Calculated properties

1. pair of neutral As and Br atoms in vacuum, lowest electronic state found, relative to the separate atoms: scalar-relativistic r2SCAN (remark: not checked against measurements) potential energy of interaction with the atoms 2 Å apart -2.005 eV, potential energy of interaction with the atoms 2.2 Å apart -2.868 eV
2. pair of neutral Pd and Lu atoms in vacuum, lowest electronic state found, relative to the separate atoms: scalar-relativistic LDA (remark: not checked against measurements) potential energy of interaction with the atoms 0.8 Å apart 619.2 eV, potential energy of interaction with the atoms 0.9 Å apart 362.0 eV, potential energy of interaction with the atoms 1 Å apart 215.5 eV, potential energy of interaction with the atoms 1.1 Å apart 130.3 eV, potential energy of interaction with the atoms 1.2 Å apart 79.12 eV, potential energy of interaction with the atoms 1.3 Å apart 47.49 eV
3. pair of neutral V and Ge atoms in vacuum, lowest electronic state found, relative to the separate atoms: scalar-relativistic MP2 (remark: not checked against measurements; less sure, as one determinant describes the pair poorly) potential energy of interaction with the atoms 1.2 Å apart 39.50 eV, potential energy of interaction with the atoms 1.3 Å apart 24.48 eV, potential energy of interaction with the atoms 2.2 Å apart -0.696 eV
4. pair of neutral S and Mn atoms in vacuum, lowest electronic state found, relative to the separate atoms: scalar-relativistic Hartree-Fock (remark: not checked against measurements) potential energy of interaction with the atoms 1.8 Å apart 1.000 eV
5. pair of neutral Al and Ge atoms in vacuum, lowest electronic state found, relative to the separate atoms: scalar-relativistic ωB97M-V (remark: not checked against measurements) potential energy of interaction with the atoms 0.2 Å apart 7956.0 eV, potential energy of interaction with the atoms 0.25 Å apart 4996.3 eV, potential energy of interaction with the atoms 0.3 Å apart 3268.4 eV, potential energy of interaction with the atoms 0.35 Å apart 2210.1 eV, potential energy of interaction with the atoms 0.4 Å apart 1542.3 eV, potential energy of interaction with the atoms 0.45 Å apart 1113.1 eV
6. pair of neutral Tc and Lu atoms in vacuum, lowest electronic state found, relative to the separate atoms: scalar-relativistic PBE0 (remark: not checked against measurements) potential energy of interaction with the atoms 1.4 Å apart 24.91 eV, potential energy of interaction with the atoms 1.5 Å apart 13.72 eV, potential energy of interaction with the atoms 1.6 Å apart 7.088 eV, potential energy of interaction with the atoms 1.8 Å apart 0.620 eV, potential energy of interaction with the atoms 2 Å apart -1.792 eV
7. pair of neutral He and Ta atoms in vacuum, lowest electronic state found, relative to the separate atoms: scalar-relativistic PBE0 (remark: not checked against measurements; lacks spin-orbit coupling, which matters here) potential energy of interaction with the atoms 0.6 Å apart 140.4 eV, potential energy of interaction with the atoms 0.7 Å apart 83.83 eV, potential energy of interaction with the atoms 0.8 Å apart 52.14 eV, potential energy of interaction with the atoms 0.9 Å apart 33.09 eV, potential energy of interaction with the atoms 1 Å apart 21.07 eV, potential energy of interaction with the atoms 1.1 Å apart 13.33 eV
8. pair of neutral Li and Ga atoms in vacuum, lowest electronic state found, relative to the separate atoms: scalar-relativistic CCSD(T) (remark: not checked against measurements) potential energy of interaction with the atoms 0.07 Å apart 11313.2 eV, potential energy of interaction with the atoms 0.1 Å apart 6624.6 eV, potential energy of interaction with the atoms 0.125 Å apart 4620.6 eV, potential energy of interaction with the atoms 0.15 Å apart 3365.5 eV, potential energy of interaction with the atoms 0.2 Å apart 1923.3 eV, potential energy of interaction with the atoms 0.25 Å apart 1180.0 eV
9. pair of neutral Si and Ru atoms in vacuum, lowest electronic state found, relative to the separate atoms: scalar-relativistic MP2 (remark: not checked against measurements) potential energy of interaction with the atoms 0.2 Å apart 11121.3 eV, potential energy of interaction with the atoms 0.25 Å apart 6810.9 eV, potential energy of interaction with the atoms 0.3 Å apart 4466.5 eV, potential energy of interaction with the atoms 0.35 Å apart 3105.8 eV, potential energy of interaction with the atoms 0.4 Å apart 2222.1 eV, potential energy of interaction with the atoms 0.45 Å apart 1589.1 eV
10. an isolated pair of neutral C and Xe atoms, lowest electronic state found, relative to the separate atoms: scalar-relativistic PBE0 (remark: not checked against measurements) potential energy of interaction with the atoms 0.15 Å apart 10567.6 eV, potential energy of interaction with the atoms 0.2 Å apart 6124.0 eV, potential energy of interaction with the atoms 0.25 Å apart 3798.5 eV, potential energy of interaction with the atoms 0.3 Å apart 2504.8 eV, potential energy of interaction with the atoms 0.35 Å apart 1748.0 eV, potential energy of interaction with the atoms 0.4 Å apart 1270.4 eV
11. pair of neutral Mg and S atoms in vacuum, lowest electronic state found, relative to the separate atoms: scalar-relativistic PBE0 (remark: not checked against measurements) potential energy of interaction with the atoms 1.5 Å apart 5.653 eV, potential energy of interaction with the atoms 1.6 Å apart 2.611 eV, potential energy of interaction with the atoms 1.8 Å apart -0.769 eV, potential energy of interaction with the atoms 2 Å apart -1.970 eV
12. pair of neutral As and Rb atoms in vacuum, lowest electronic state found, relative to the separate atoms: scalar-relativistic LDA (remark: not checked against measurements) potential energy of interaction with the atoms 2.2 Å apart 0.600 eV, potential energy of interaction with the atoms 2.4 Å apart -0.339 eV, potential energy of interaction with the atoms 2.6 Å apart -0.974 eV, potential energy of interaction with the atoms 2.8 Å apart -1.344 eV
13. an isolated pair of neutral Li and Pt atoms, lowest electronic state found, relative to the separate atoms: scalar-relativistic r2SCAN (remark: not checked against measurements) potential energy of interaction with the atoms 0.125 Å apart 9660.0 eV, potential energy of interaction with the atoms 0.15 Å apart 6859.6 eV, potential energy of interaction with the atoms 0.2 Å apart 3786.6 eV, potential energy of interaction with the atoms 0.25 Å apart 2313.0 eV, potential energy of interaction with the atoms 0.3 Å apart 1518.6 eV, potential energy of interaction with the atoms 0.35 Å apart 1039.2 eV
14. pair of neutral Y and Tl atoms in vacuum, lowest electronic state found, relative to the separate atoms: scalar-relativistic PBE0 (remark: not checked against measurements; lacks spin-orbit coupling, which matters here) potential energy of interaction with the atoms 1.8 Å apart 12.43 eV, potential energy of interaction with the atoms 2 Å apart 5.513 eV, potential energy of interaction with the atoms 2.2 Å apart 2.042 eV, potential energy of interaction with the atoms 2.4 Å apart 0.110 eV, potential energy of interaction with the atoms 2.6 Å apart -0.829 eV
15. an isolated pair of neutral H and Sn atoms, lowest electronic state found, relative to the separate atoms: scalar-relativistic ωB97M-V (remark: not checked against measurements) potential energy of interaction with the atoms 0.6 Å apart 67.38 eV, potential energy of interaction with the atoms 0.7 Å apart 41.20 eV, potential energy of interaction with the atoms 0.8 Å apart 25.60 eV, potential energy of interaction with the atoms 0.9 Å apart 15.56 eV, potential energy of interaction with the atoms 1 Å apart 8.942 eV, potential energy of interaction with the atoms 1.1 Å apart 4.556 eV
16. pair of neutral Li and Te atoms in vacuum, lowest electronic state found, relative to the separate atoms: scalar-relativistic LDA (remark: not checked against measurements) potential energy of interaction with the atoms 1.4 Å apart 6.516 eV, potential energy of interaction with the atoms 1.5 Å apart 3.783 eV, potential energy of interaction with the atoms 1.6 Å apart 1.801 eV, potential energy of interaction with the atoms 1.8 Å apart -0.625 eV, potential energy of interaction with the atoms 2 Å apart -2.088 eV
17. pair of neutral Ni and Pd atoms in vacuum, lowest electronic state found, relative to the separate atoms: scalar-relativistic ωB97M-V (remark: not checked against measurements) potential energy of interaction with the atoms 1.3 Å apart 30.50 eV, potential energy of interaction with the atoms 1.4 Å apart 18.70 eV, potential energy of interaction with the atoms 1.5 Å apart 11.21 eV, potential energy of interaction with the atoms 1.6 Å apart 6.281 eV, potential energy of interaction with the atoms 1.8 Å apart 1.256 eV, potential energy of interaction with the atoms 2 Å apart -0.665 eV
18. an isolated pair of neutral Cr and In atoms, lowest electronic state found, relative to the separate atoms: scalar-relativistic r2SCAN (remark: not checked against measurements) potential energy of interaction with the atoms 0.6 Å apart 1046.2 eV, potential energy of interaction with the atoms 0.7 Å apart 591.7 eV, potential energy of interaction with the atoms 0.8 Å apart 357.2 eV, potential energy of interaction with the atoms 0.9 Å apart 227.8 eV, potential energy of interaction with the atoms 1 Å apart 150.7 eV, potential energy of interaction with the atoms 1.1 Å apart 101.5 eV
19. pair of neutral B and Cd atoms in vacuum, lowest electronic state found, relative to the separate atoms: scalar-relativistic MP2 (remark: not checked against measurements) potential energy of interaction with the atoms 1.5 Å apart 5.099 eV, potential energy of interaction with the atoms 1.6 Å apart 3.174 eV, potential energy of interaction with the atoms 1.8 Å apart 1.017 eV, potential energy of interaction with the atoms 2 Å apart 0.673 eV, potential energy of interaction with the atoms 2.2 Å apart 0.341 eV
20. an isolated pair of neutral Te and W atoms, lowest electronic state found, relative to the separate atoms: scalar-relativistic ωB97M-V (remark: not checked against measurements; lacks spin-orbit coupling, which matters here) potential energy of interaction with the atoms 1.1 Å apart 195.3 eV, potential energy of interaction with the atoms 1.2 Å apart 128.3 eV, potential energy of interaction with the atoms 1.3 Å apart 85.26 eV, potential energy of interaction with the atoms 1.4 Å apart 57.15 eV, potential energy of interaction with the atoms 1.5 Å apart 37.45 eV, potential energy of interaction with the atoms 1.6 Å apart 23.29 eV
21. an isolated pair of neutral F and Al atoms, lowest electronic state found, relative to the separate atoms: scalar-relativistic ωB97M-V (remark: not checked against measurements) potential energy of interaction with the atoms 0.8 Å apart 76.21 eV, potential energy of interaction with the atoms 0.9 Å apart 41.39 eV, potential energy of interaction with the atoms 1 Å apart 20.21 eV, potential energy of interaction with the atoms 1.1 Å apart 7.782 eV, potential energy of interaction with the atoms 1.2 Å apart 0.630 eV, potential energy of interaction with the atoms 1.3 Å apart -3.387 eV
22. pair of neutral K and Ni atoms in vacuum, lowest electronic state found, relative to the separate atoms: scalar-relativistic MP2 (remark: not checked against measurements; less sure, as one determinant describes the pair poorly) potential energy of interaction with the atoms 1.6 Å apart 3.501 eV, potential energy of interaction with the atoms 1.8 Å apart 1.625 eV
23. an isolated pair of neutral Cl and La atoms, lowest electronic state found, relative to the separate atoms: scalar-relativistic ωB97M-V (remark: not checked against measurements) potential energy of interaction with the atoms 2 Å apart -2.320 eV, potential energy of interaction with the atoms 2.2 Å apart -4.487 eV
24. pair of neutral La and Bi atoms in vacuum, lowest electronic state found, relative to the separate atoms: scalar-relativistic Hartree-Fock (remark: not checked against measurements; lacks spin-orbit coupling, which matters here) potential energy of interaction with the atoms 1.2 Å apart 184.6 eV, potential energy of interaction with the atoms 1.3 Å apart 128.7 eV, potential energy of interaction with the atoms 1.4 Å apart 91.01 eV, potential energy of interaction with the atoms 1.5 Å apart 64.78 eV, potential energy of interaction with the atoms 1.6 Å apart 46.15 eV, potential energy of interaction with the atoms 1.8 Å apart 23.47 eV
25. pair of neutral Ne and Br atoms in vacuum, lowest electronic state found, relative to the separate atoms: scalar-relativistic ωB97M-V (remark: not checked against measurements) potential energy of interaction with the atoms 1 Å apart 56.48 eV, potential energy of interaction with the atoms 1.1 Å apart 36.59 eV, potential energy of interaction with the atoms 1.2 Å apart 24.60 eV, potential energy of interaction with the atoms 1.3 Å apart 17.04 eV, potential energy of interaction with the atoms 1.4 Å apart 11.98 eV, potential energy of interaction with the atoms 1.5 Å apart 8.437 eV
26. pair of neutral Nb and La atoms in vacuum, lowest electronic state found, relative to the separate atoms: scalar-relativistic ωB97M-V (remark: not checked against measurements) potential energy of interaction with the atoms 0.35 Å apart 8705.0 eV, potential energy of interaction with the atoms 0.4 Å apart 5986.0 eV, potential energy of interaction with the atoms 0.45 Å apart 4304.1 eV, potential energy of interaction with the atoms 0.5 Å apart 3186.4 eV, potential energy of interaction with the atoms 0.6 Å apart 1813.3 eV, potential energy of interaction with the atoms 0.7 Å apart 1046.9 eV
27. pair of neutral Sc and Cr atoms in vacuum, lowest electronic state found, relative to the separate atoms: scalar-relativistic r2SCAN (remark: not checked against measurements) potential energy of interaction with the atoms 0.2 Å apart 9545.6 eV, potential energy of interaction with the atoms 0.25 Å apart 5955.1 eV, potential energy of interaction with the atoms 0.3 Å apart 3860.8 eV, potential energy of interaction with the atoms 0.35 Å apart 2584.8 eV, potential energy of interaction with the atoms 0.4 Å apart 1797.0 eV, potential energy of interaction with the atoms 0.45 Å apart 1297.5 eV
28. pair of neutral As and Tl atoms in vacuum, lowest electronic state found, relative to the separate atoms: scalar-relativistic CCSD(T) (remark: not checked against measurements; lacks spin-orbit coupling, which matters here) potential energy of interaction with the atoms 1.1 Å apart 139.7 eV, potential energy of interaction with the atoms 1.2 Å apart 88.16 eV, potential energy of interaction with the atoms 1.3 Å apart 56.13 eV, potential energy of interaction with the atoms 1.4 Å apart 35.86 eV, potential energy of interaction with the atoms 1.5 Å apart 22.81 eV, potential energy of interaction with the atoms 1.6 Å apart 14.32 eV
29. pair of neutral Nb and Re atoms in vacuum, lowest electronic state found, relative to the separate atoms: scalar-relativistic MP2 (remark: not checked against measurements) potential energy of interaction with the atoms 0.4 Å apart 7079.0 eV, potential energy of interaction with the atoms 0.45 Å apart 4955.9 eV, potential energy of interaction with the atoms 0.5 Å apart 3488.6 eV, potential energy of interaction with the atoms 0.6 Å apart 1845.7 eV, potential energy of interaction with the atoms 0.7 Å apart 1053.6 eV, potential energy of interaction with the atoms 0.8 Å apart 619.0 eV
30. pair of neutral Te and La atoms in vacuum, lowest electronic state found, relative to the separate atoms: scalar-relativistic ωB97M-V (remark: not checked against measurements) potential energy of interaction with the atoms 1.4 Å apart 76.06 eV, potential energy of interaction with the atoms 1.5 Å apart 53.14 eV, potential energy of interaction with the atoms 1.6 Å apart 37.01 eV, potential energy of interaction with the atoms 1.8 Å apart 16.41 eV, potential energy of interaction with the atoms 2 Å apart 5.184 eV, potential energy of interaction with the atoms 2.2 Å apart -0.490 eV
31. pair of neutral Al and Ar atoms in vacuum, lowest electronic state found, relative to the separate atoms: scalar-relativistic MP2 (remark: not checked against measurements; less sure, as one determinant describes the pair poorly) potential energy of interaction with the atoms 0.3 Å apart 2108.1 eV
32. pair of neutral Mg and Ge atoms in vacuum, lowest electronic state found, relative to the separate atoms: scalar-relativistic r2SCAN (remark: not checked against measurements) potential energy of interaction with the atoms 1.8 Å apart 2.510 eV, potential energy of interaction with the atoms 2 Å apart 0.275 eV, potential energy of interaction with the atoms 2.2 Å apart -0.792 eV, potential energy of interaction with the atoms 2.4 Å apart -1.205 eV